DFT results

HSE06 at r2SCAN's lattice gives the boron–phosphorus complex (B_{Si}–P_{Si}) in β-trisilicon tetranitride (charge 0, C1 symmetry, local vibrational mode: the 3rd highest of 6, mostly of atoms other than the defect's P and B, in a phonon gap) (remark: its lab check passed, but had no case like this) a harmonic wavenumber of 818 cm-1.
DD-PBE0 on r2SCAN+rVV10 geometries gives TiO2 in the rutile structure with Al on 2 of the Ti sites and 1 O site left vacant in 16 formula units (epitaxial (100) film at a biaxial strain of -2%, most stable of the arrangements tested, Cm phase) (remark: not checked against measurements; the rutile cell can't hold a distortion that may lower it) a computed band gap of 3.40 eV.
r²SCAN predicts that polar orthorhombic ZrO2 whose cation sites are 6.25% Al and 6.25% Ga, with 3.12% of the O sites vacant to compensate (at zero stress, single quasirandom Zr28Al2Ga2O62 supercell without domain walls, tensor axes: 1 long axis, 3 along P (P = 0 in fluorite)) (remark: not checked against measurements; the polar phase is strongly distorted) has an elastic constant C11 of 278 GPa, an elastic constant C22 of 360 GPa, an elastic constant C33 of 359 GPa, an elastic constant C23 of 126 GPa, an elastic constant C13 of 84 GPa and an elastic constant C12 of 111 GPa.
optB88-vdW//rev-vdW-DF2 predicts that the elementary step PtCl(CO)* → Pt(CO)* + Cl* on the Si-terminated (011) surface of PtSi (axes b < a < c) (remark: this method puts whole depositions too far uphill) has a reaction energy (each species adsorbed separately) of -0.73 eV.
HSE06 ΔSCF on r2SCAN geometries gives an oxygen divacancy (V_{O}–V_{O}) in α-stannous oxide (P4/nmm) (charge +2, atom: O with 4 Sn at 2.17 to 2.36 Å, 2.5 Å from the defect) (remark: such values missed their lab check) a core-level O 1s binding-energy shift (relative to the perfect crystal) of 0.46 eV.
GGA-PBEsol gives CaHgPb (P63/mmc) (r2SCAN structure) a mean Fermi velocity of 7.77 ×10⁵ m/s.
harmonic transition-state theory on rev-vdW-DF2 gives C6* (chain) → CCCC* + C2* on Rh(111) (chain-C6: a chain of bare carbon atoms) (remark: this method missed its lab check on barriers) a log10 of the forward rate constant in s⁻¹ (200 °C) of -4.5, a log10 of the forward rate constant in s⁻¹ (300 °C) of -1.6, a log10 of the forward rate constant in s⁻¹ (400 °C) of 0.5 and a log10 of the backward rate constant in s⁻¹ (300 °C, per site at unit coverages) of 1.7.
r2SCAN ΔSCF on HSE06 geometries gives a C atom (bonded to 3 Si at 1.78 to 1.79 Å; 3.1 Å from the defect's centre; 0.8 Å into the 4H-SiC from the interface at the C face (000-1) of 4H-SiC) at a C dangling bond (backed by three Si) with added F (charge -2; 0.1 Å into the 4H-SiC from the interface at the C face (000-1) of 4H-SiC) in a stack of SiO2 on the polar faces of 4H-SiC (model 3) (remark: atoms' shifts narrowly missed their lab check; one small model of the interface) a core-level C 1s binding-energy shift (relative to the same atom without the defect) of -4.20 eV.
DD-r2SCAN gives gold at an interstitial site (Au_{i}) in alpha-aluminium oxide (spin magnetic moments of 0 and 1 μB in charge states +5 and +4, respectively) (remark: the same atoms are lower as another defect; one charge is never the lowest (negative U); an unsure charge correction) a transition level above valence band (+5/+4) of 1.06 eV and a transition level below conduction band (+5/+4) of 9.09 eV.
ωB97X-D3(BJ) gives gaseous n-C3F7⁻ (singlet, anion of: heptafluoropropyl radical) a shortest C-F bond length of 1.338 Å, a longest C-F bond length of 1.430 Å, a shortest C-C bond length of 1.524 Å and a longest C-C bond length of 1.550 Å.
PBE0-D3(BJ)/SMD//B3LYP-D4 gives wet-chemical Si-Si bond oxidation by aqueous peracetic acid in a Si(SiH3)2(OH)-SiH3 cluster representing silicon (extra explicit H2O: 3, etchant: 1 mol/L, reaction type: multistep oxidation) (remark: this method missed its lab check; the change with temperature is unreliable) a log10 of the Eyring rate per bond in s⁻¹ (80 °C, 1 mol/L of etchant) of -1.6.
optB88-vdW//rev-vdW-DF2 gives SiF2 adsorbed on Mo(110) precovered with 14.3 Si per nm² (1.12 nm² cell) (remark: the same calculation in rev-vdW-DF2 missed its lab check on clean surfaces) an adsorption energy (negative if bound) of -1.56 eV and a change in adsorption energy from the clean surface (positive if weaker) of 0.80 eV.